{"formula": "AsAl3N3Sb", "sg": "Cm, No. 8", "xc": "MACE-MPA-0 (machine-learned potential)", "atomic volume [Å³/atom]": 19}